First-principles data

Compound	Symmetry	System	Method	Lowest optical phonon at the zone centre (negative if imaginary) [cm⁻¹]
Ca₂CdAsSb	Cmc2₁	-	r2SCAN meta-GGA	54.71
Ti4RuPd	P4/mmm	-1% biaxial strain in the (001) plane	HSE06 hybrid DFT	106.8
VRh₃Ga₂	P4/mmm	-	HSE06 hybrid DFT	86.53
VCu	P4/mmm	-	r2SCAN meta-GGA	197.8
Ba₂GeSiN₄	I4̄	-	PET-OMAD-S+D3(BJ) (machine-learned potential)	106.3
Ga₅Al₂SbAs₆	R3m	-	DFT (PBEsol)	31.23
PdGe	P213	at 5 GPa	PET-OMAD-S (machine-learned potential)	64.50
HgCd₄Se₄Te	Imm2	-	r2SCAN meta-GGA	23.66